Calculated properties

crystal  symmetry  case  functional  result
Rb2BiMoO4(PO4)  Ibca, #73  (001) facet, top layer 2 O, then Mo, from the bulk band edges  DFT-HSE06  electron affinity χ 2.23 eV
AgSiF5 (110) surface  C2/c, #15  top layer F, then F, from the bulk band edges  DFT-r2SCAN  electron affinity χ 4.94 eV
alpha-quartz SiO2  -  substitutional P on the Si site neighboring substitutional Hf on the Si site  DFT-HSE06  complex binding energy for Fermi energy at the valence band edge (> 0 is attractive) 0.36 eV; complex binding energy for Fermi energy at mid-gap (> 0 is attractive) 0.36 eV; complex binding energy for neutral defects (> 0 is attractive) 0.45 eV
Ba2CaBi2  Cmc21, #36  -  r2SCAN+rVV10 with HSE06 band edges  p-type doping limit above the VBM 0.59 eV; depth of the n-type pinning level below E_C -0.30 eV